{"compound": "LiGaSe2", "space_group": "R3m", "system": "neutral Ga vacancy, 28-atom cell, from the pure elements", "method": "MACE-MPA-0 (machine-learned potential)", "defect formation energy [eV]": 2.95}
{"compound": "Ge2As2Te5", "space_group": "#164", "system": "neutral Te vacancy (next to 3 As), 36-atom host supercell", "method": "LDA", "remark": "doubtful: the moment doesn't fit the electron count, so bands are partly filled on this k-mesh", "calculated gap between filled and empty levels [eV]": 0.000}
{"compound": "WNbTe4", "system": "neutral Nb vacancy in a sheet, 36-atom host supercell", "method": "r²SCAN", "height between the outermost atoms [Å]": 3.833, "mean outward shift of the defect site's first shell of neighbours [Å]": -0.259, "largest shift of a host atom [Å]": 0.445}
{"compound": "HfZrS4(100)", "space_group": "#119", "system": "film 10.1 angstroms in thickness", "method": "SCAN", "remark": "doubtful: it includes the strain energy of another functional's geometry", "surface energy [J/m²]": 0.34}
{"compound": "HfZrO4", "space_group": "Cmmm", "system": "(100) surface, 13.8 Å film", "method": "HSE06@PBE", "calculated smallest direct gap [eV]": 5.629}
{"compound": "GaAl2P3", "space_group": "#1", "system": "Sn on the Al site (site 2 of 4), 1 out of 8", "method": "PW91", "remark": "doubtful: it includes the strain energy of another functional's geometry", "substitution energy [eV]": 2.06}
{"compound": "AuIn4(110)", "space_group": "#68", "system": "film 5.7 angstroms in thickness", "method": "GGA-PBE", "surface energy [J/m²]": 0.41}
{"compound": "fcc cobalt metal", "method": "GGA-PBE", "lattice constant a [Å]": 3.518, "expt.": "a = 3.554 Å (fcc, powder, in Co-W compact annealed at 800 C, X-ray diffraction)"}
{"compound": "zinc-blende SiGe(110)", "system": "9.9-Å-thick slab passivated with hydrogen", "method": "SevenNet-l3i5 (machine-learned potential)", "surface energy relative to the bulk and H2 molecules [J/m²]": 0.281}
{"compound": "LiGe", "space_group": "#141", "system": "Si on the Ge site (site 1 of 2), with 16.7% silicon", "method": "optB88-vdW", "density of states within about 0.4 eV of the Fermi level [states/eV per atom]": 0.227}
{"compound": "NiAs-type aluminum monophosphide", "space_group": "#194", "system": "As on the P site, biaxial ε∥ = -0.5% on (0001), doping level 1/36", "method": "GGA-PBEsol", "lattice constant a [Å]": 3.552, "lattice constant c [Å]": 5.786, "mean distance from the doped site to its 6 nearest neighbours [Å]": 2.571, "change in volume per atom [%]": 0.222}
{"compound": "RbGdS2", "space_group": "R-3m", "system": "(11-20) surface, 6.1 Å film", "method": "GGA-PBEsol", "largest spin moment on one atom [μB]": 6.772}
{"compound": "HfNi2Si2(100)", "space_group": "#139", "system": "film 7.4 angstroms in thickness", "method": "GGA-PBEsol", "surface energy [J/m²]": 2.53}
{"compound": "Ni2SbTe2", "space_group": "#194", "system": "nanosheet, 1L", "method": "r2SCAN+rVV10", "remark": "doubtful: it includes the strain energy of another functional's geometry", "energy of formation [eV per atom]": -0.21}
{"compound": "Sc4Al3Cu", "space_group": "#229", "method": "r²SCAN", "energy of formation [eV per atom]": -0.43}
{"compound": "K4Mg4SbAs3", "space_group": "I4mm", "method": "GGA-PBEsol", "energy of formation [eV per atom]": -0.65}
{"compound": "Zr2Co2PSb", "space_group": "#160", "system": "neutral Zr-on-Sb antisite defect, 24-atom host supercell", "method": "GGA-PBE", "calculated widest gap near the Fermi level [eV]": 0.331, "calculated gap between filled and empty levels [eV]": 0.000}
{"compound": "titanium(IV) oxide-B", "system": "N on the O site (site 3 of 4), with 3.12% nitrogen", "method": "BLYP", "net spin moment of the cell [μB]": 1, "largest spin moment on one atom [μB]": 0.762}
{"compound": "NaLiS2", "space_group": "C2/m", "system": "(010) surface, 9.2 Å film", "method": "GGA-PBEsol", "ionization potential [eV]": 4.89}
{"compound": "Ru2IrNiSi8", "space_group": "#10", "method": "r²SCAN", "lattice constant a [Å]": 6.820, "lattice constant b [Å]": 3.913, "lattice constant c [Å]": 6.908, "density [g/cm³]": 6.471, "mean distance to the nearest neighbour [Å]": 2.374, "β of the conventional cell [°]": 109.4}
{"compound": "TiTa2Ru3(101)", "space_group": "#123", "system": "film 5.8 angstroms in thickness", "method": "GGA-PBEsol", "density of states within about 0.2 eV of the Fermi level [states/eV per atom]": 0.682}
{"compound": "TiHfCN", "space_group": "#123", "system": "neutral N vacancy, +0.5% biaxial strain in the (001) plane of the ordered structure, 32-atom supercell", "method": "GGA-PBE", "mean outward shift of the defect site's first shell of neighbours [Å]": 0.074, "largest shift of a host atom [Å]": 0.115}
{"compound": "BiSbTe3", "space_group": "#11", "system": "nanosheet, 2-layer-thick film", "method": "rVV10", "ionization potential [eV]": 5.02}
{"compound": "2H-tungsten(IV) telluride", "space_group": "#194", "system": "nanosheet, 4-layer-thick film", "method": "HSE06@PBE", "electron affinity [eV]": 3.45}
{"compound": "SiSn", "space_group": "Imm2", "system": "(100) surface, 8.4 Å film, hydrogen-capped", "method": "SCAN", "remark": "doubtful: it includes the strain energy of another functional's geometry", "surface energy relative to the bulk and H2 molecules [J/m²]": 0.206}
{"compound": "zinc-blende GaAs", "space_group": "F-43m", "system": "(110) surface, 14.2 Å film", "method": "r²SCAN", "ionization potential [eV]": 5.19, "expt.": "ionisation energy = 5.49 eV ((110) face, photothreshold)"}
{"compound": "HfTaC2", "space_group": "R-3m", "system": "(11-20) surface, 4.8 Å film", "method": "r²SCAN", "density of states within about 0.2 eV of the Fermi level [states/eV per atom]": 0.411}
{"compound": "In5GaP6", "space_group": "#115", "system": "neutral Ga-on-In antisite defect (site 3 of 3), supercell size: 24 atoms, reference: pure elements", "method": "GGA-PBEsol", "defect formation energy [eV]": -0.29}
{"compound": "awaruite (Ni3Fe)", "system": "(111) facet, film 6.1 angstroms in thickness", "method": "GGA-PBE", "net moment [μB per atom]": 1.24}
{"compound": "TaNbCS2", "system": "nanosheet", "method": "r²SCAN", "mean distance to the nearest neighbour [Å]": 2.334, "height between the outermost atoms [Å]": 5.594, "lattice constant a [Å]": 3.288, "lattice constant b [Å]": 5.695, "mean distance from Nb to its 6 nearest neighbours [Å]": 2.366, "mean distance from Ta to its 6 nearest neighbours [Å]": 2.361}
{"compound": "In3GaSe3S", "space_group": "#8", "method": "rev-vdW-DF2", "mean electron mass [electron masses]": 0.09}
{"compound": "LaYO3", "space_group": "P-3m1", "method": "HSE06@PBE", "calculated band gap [eV]": 5.67}